Simulation summary

At the RPBE ΔSCF on r2SCAN+rVV10 geometries level, a surface Cu atom (bonded to 9 Cu, and to Al of the adsorbate; level with the adsorbate-free surface's top heavy atom; one of 2 alike) beside intact adsorbed AlEt3 on pristine copper (111) substrate (coverage 1.14 per nm²) (remark: its lab check passed, but had no case like this) shows a core-level Cu 2p3/2 binding energy (from the Fermi level, calibrated to one measured line) of 932.75 eV and a core-level Cu 2p3/2 binding-energy shift (relative to the substrate's own line) of -0.06 eV.